Calculated properties

With optB88-vdW, we obtain for a neutral missing Bi atom (v(Bi)) (site 2 of 2) in Bi₂AgLiSe₄ (P2/m) (32-atom cell, from the pure elements) (remark: doubtful: it includes the strain energy of another functional's geometry) an energy of formation of 2.49 eV.